First-principles data

Calculations on a full inhibitor layer of 3-hexyne (bound by hexyne + H* → C6H11*) on amorphous SiO2 with 4.1 OH per nm² (1.45 nm² cell, 3.4 molecules per nm²) with r2SCAN+rVV10 (remark: this method missed its lab check on layers' densities and losses; one patch of a glass that a learned potential made; the layer with a gap isn't in its best packing; the slab has a lower form; this layer may not form) yield a reaction energy of putting back the most weakly held molecule of -1.52 eV.